AuPdYMg (F-43m), (110) surface plane, 4.8 Å film | r2SCAN+SOC | density of states within about 0.2 eV of the Fermi level: 0.553 states/eV per atom
Sc2YTe4 (C2/m), (001) surface plane, 19.2 Å film | DFT-LDA | density of states within about 0.2 eV of the Fermi level: 0.549 states/eV per atom
ScNaCs2H6, (110)-oriented film, about 9 Å thick, with I for the outermost H | GGA-PBEsol | density of states within about 0.2 eV of the Fermi level: 0.439 states/eV per atom
NiIrY2 (P2_1/m), (010) surface plane, 6.1 Å film | r²SCAN | density of states within about 0.2 eV of the Fermi level: 0.728 states/eV per atom
D1a Ni4Mo, (100) surface plane, 11.3 Å film | DFT-LDA | density of states within about 0.2 eV of the Fermi level: 0.966 states/eV per atom
RhScSi3 (Cmmm) | r2SCAN+rVV10 | density of states within about 0.2 eV of the Fermi level: 0.391 states/eV per atom
Sr2Zn6Ga3, (10-10) film, about 13 Å thick (on the ordered crystal's own axes), with Al for the outermost Ga | DFT-LDA | density of states within about 0.2 eV of the Fermi level: 0.425 states/eV per atom
ZnAuY2 (Fm-3m) | HSE | density of states within about 0.2 eV of the Fermi level: 0.489 states/eV per atom
Y2Rh2Zn (Immm), (100) surface, 10.2 Å film | optB88-vdW (remark: doubtful) | density of states within about 0.2 eV of the Fermi level: 0.530 states/eV per atom
AlNiW (Cmmm), (010) surface plane, 14.7 Å film | HISS+SOC | density of states within about 0.2 eV of the Fermi level: 0.532 states/eV per atom
Ni2AuCu (P4mm) | HSE (remark: doubtful: the run may have ended in a false, metastable or unconverged electronic or spin state) | density of states within about 0.2 eV of the Fermi level: 0.355 states/eV per atom | spin polarisation near the Fermi level: -42.45 % | largest spin moment on one atom: 1.048 μB
Ni3InAl2 (P4/mmm), (110) surface, 6.2 Å film | GGA-PBEsol (remark: doubtful) | density of states within about 0.2 eV of the Fermi level: 0.567 states/eV per atom
RhRuZr4 (P4/mmm), (110) surface plane, 9.3 Å film | r2SCAN+rVV10 | density of states within about 0.2 eV of the Fermi level: 0.875 states/eV per atom
CrTi2Zr2N5 (I4/mmm) | r2SCAN+rVV10 | density of states within about 0.2 eV of the Fermi level: 0.391 states/eV per atom | spin polarisation near the Fermi level: 7.63 % | largest spin moment on one atom: 2.748 μB
NbCrN (P4/nmm), (110) surface, 8.5 Å film | r²SCAN | density of states within about 0.2 eV of the Fermi level: 0.395 states/eV per atom
AgBa2Si, (11-20)-oriented film, about 9 Å thick (on the ordered crystal's own axes) | WC | density of states within about 0.2 eV of the Fermi level: 0.783 states/eV per atom